crystal & space group & case & expt. & functional & remark & result \\
\hline
La2SbBi & R-3m & neutral Sb vacancy, 28-atom cell & - & DFT-PBEsol & - & average outward relaxation of the first-neighbor shell around the defect 0.063 Å; displacement d$_{max}$ of the most displaced host atom 0.064 Å \\
trigonal ZnSiN$_{2}$ & P3m1 & - & - & PBEsol+U & doubtful & mean high-frequency relative permittivity 5.564 \\
(10$\bar{1}$0)-oriented wurtzite GaAs surface & P6$_{3}$mc & 13.8 Å thick layer & GaAs (F-43m): ionisation energy 5.47 eV (vacuum-cleaved surface) & DFT-PBE & - & ionization potential (IP) 4.84 eV \\
(11$\bar{2}$0)-oriented rhombohedral Ag$_{2}$Cu$_{3}$Cl$_{4}$Br surface & R3m & 7.9 Å thick layer & - & DFT-PBE & - & mean nearest-neighbour (NN) spacing 2.343 Å; film thickness (nucleus to nucleus) 7.651 Å; minimum nearest-neighbour distance 2.128 Å \\
GaAl3P2Sb2 & R3m & Te substituting for P (next to 1 Al and 3 Ga), 12.5% Te & - & DFT-PBE & - & a 4.212 Å; cell length c 40.74 Å; average distance from the impurity site to the 4 nearest atoms 2.780 Å; lattice volume change on a per-atom basis 2.817 % \\
(110)-oriented tetragonal Fe$_{2}$CoPd surface & P4/mmm & 3.8 Å thick layer & - & MACE-MPA-0 (machine-learned potential) & - & surface energy per unit area 1.75 J/m2 \\
monoclinic W$_{2}$MoSi$_{6}$ & C2/m & substitutional As on the Si site (AsSi) (next to 2 Mo, 5 Si and 3 W), 1 out of 30 & - & r²SCAN+rVV10 & doubtful: it includes the strain energy of another functional's geometry & energy of substitution 1.17 eV \\
(010)-oriented orthorhombic GaAl$_{2}$Bi$_{3}$ surface & Imm2 & 13.5 Å thick layer & - & DFT-PBEsol & - & conduction band minimum below the vacuum level 4.15 eV \\